Computed values

Calculations on Al on Ge's site next to a vacancy of O in rutile GeO2 in P42/mnm (charge 0, spin 1/2, about C2v symmetry) with DD-PBE0 on HSE06 geometries (remark: this charge is never the stable one) yield a net spin on all the Al atoms of 0.04 electrons, a net spin on all the Ge atoms of 0.53 electrons and a net spin on all the O atoms of 0.44 electrons. With DD-PBE0 on HSE06 geometries, we obtain for a fluorine dopant on an oxygen site adjacent to a chlorine dopant on an oxygen site in corundum (alumina) (spin-1/2 center with charge +1 and roughly C1 symmetry) (remark: this charge is never the stable one) a net spin on all the Al atoms of 0.53 electrons, a net spin on all the Cl atoms of 0.02 electrons, a net spin on all the F atoms of 0.15 electrons and a net spin on all the O atoms of 0.30 electrons.